Simulation summary

Q: What does PBEsol give for Al2AsBi(11-20) (space group P3m1, trigonal) (film 4.2 angstroms in thickness)?
A: The γ_surf is 0.44 J m-2.

Task: estimate the SevenNet-0+D3(BJ) (machine-learned potential) result for the (010) surface of ScAl5N6 (space group C2/m) (8.8 Å film).
Answer: γ_surf 3.94 J m-2

Task: estimate the r2SCAN result for the (010) surface of TaVO5 (space group P21/m) (5.6 Å film).
Answer: γ_surf 0.61 J m-2

Task: estimate the MACE-MPA-0 (machine-learned potential) result for NaSbSeTe(11-20) (space group R3m, rhombohedral) (film 10.6 angstroms in thickness).
Answer: γ_surf 0.32 J m-2

Task: estimate the r2SCAN result for the (0 1 0) surface of cobalt nickel silicide CoNiSi2 (space group Pmc21, orthorhombic) (film 17.5 angstroms in thickness) (remark: doubtful: it includes the strain energy of another functional's geometry).
Answer: γ_surf 3.20 J m-2

Task: estimate the PBEsol+D3 result for the (100) surface of BiCuSeO (space group P4/nmm) (4.0 Å film) (remark: doubtful: it includes the strain energy of another functional's geometry).
Answer: γ_surf 0.88 J m-2

Task: estimate the MS2 result for the (11-20) surface of indium gallium aluminum arsenide InGaAlAs3 (space group P3m1, trigonal) (film 8.2 angstroms in thickness) (remark: doubtful: it includes the strain energy of another functional's geometry).
Answer: γ_surf 0.65 J m-2

Q: What does PET-OMAD-S (machine-learned potential) give for the (010) surface of HfTiSi2 (space group Pmc21) (10.3 Å film)?
A: The γ_surf is 2.40 J m-2.

Q: What does rSCAN give for CsCl-type BeCo(1 1 0) (film 7.3 angstroms in thickness) (remark: doubtful: it includes the strain energy of another functional's geometry)?
A: The γ_surf is 2.69 J m-2.

Q: What does r2SCAN give for the (0 1 0) surface of Ta-Nb-Ru compound TaNb3Ru4 (space group Cmmm, orthorhombic) (film 17.8 angstroms in thickness) (remark: doubtful: it includes the strain energy of another functional's geometry)?
A: The γ_surf is 3.08 J m-2.

Task: estimate the PBEsol result for the (1 0 0) surface of thorium ruthenium germanide ThRu2Ge2 (space group I4/mmm, tetragonal) (film 4.2 angstroms in thickness).
Answer: γ_surf 1.84 J m-2

Q: What does PET-OMat-S (machine-learned potential) give for GaAlPSb(11-20) (space group P3m1, trigonal) (film 6.1 angstroms in thickness)?
A: The γ_surf is 0.45 J m-2.